Simulation summary

Calculations on Cs$_2$EuCl$_4$ in I4/mmm with r²SCAN+rVV10 yield an effective mass of holes in the a–b plane of 14 m₀.
With r²SCAN+rVV10, we obtain for La$_3$NbSb$_5$ in P6$_3$/mcm an interband contribution to ε$_2$ at 0.5 eV of 32, an interband contribution to ε$_2$ at 0.75 eV of 28, an interband contribution to ε$_2$ at 1 eV of 27, an interband contribution to ε$_2$ at 1.25 eV of 23, an interband contribution to ε$_2$ at 1.5 eV of 26 and an interband contribution to ε$_2$ at 2 eV of 17.
Calculations on Sm4O4Se3 in Amm2 with r²SCAN shifted to the HSE06 gap (remark: 4f levels left out) yield a calculated onset–gap separation (E$_{onset}$ − E$_{gap}$) of 0.20 eV, a direct optical absorption onset E$_{onset}$ at 10 μm⁻¹ of 2.44 eV, a direct optical absorption coefficient α at λ = 589 nm of 0.00 per μm and an ideal solar cell efficiency for a 0.5 μm thick absorber with direct absorption only of 14.3 %.
Calculations on Sc$_2$Pt$_3$Cu$_2$ in C2/m with DFT (r2SCAN) yield a DOS at the Fermi level of 0.42 per eV per atom.
Calculations on Cs$_4$La$_3$PaSe$_8$ in R$\bar{3}$m with r²SCAN+rVV10 yield a calculated band gap E$_g$ of 0.0 eV.
With r²SCAN+rVV10, we obtain for La2AuGaTe5 in Cmc21 a b-axis hole mass m$_h$,b of 0.34 m₀, a m*$_h$,a of 1.0 m₀ and a hole effective mass along the c axis of 1.7 m₀.
With DFT (r2SCAN), we obtain for La$_2$Rh$_3$Bi$_2$ in I2$_1$3 a nearest-neighbour bond length d(Rh–Bi) of 2.69 Å and a nearest-neighbour bond length d(La–Rh) of 2.82 Å.
Calculations on C$_{10}$H$_8$ClN$_3$O$_2$ in P$\bar{1}$ with r²SCAN+rVV10 yield a mean Bader basin volume V$_{Bader}$ of C of 9.1 Å³, a mean Bader basin volume V$_{Bader}$ of H of 6.2 Å³, a mean Bader basin volume V$_{Bader}$ of O of 16.2 Å³, a mean Bader basin volume V$_{Bader}$ of N of 14.2 Å³ and a mean Bader basin volume V$_{Bader}$ of Cl of 32.1 Å³.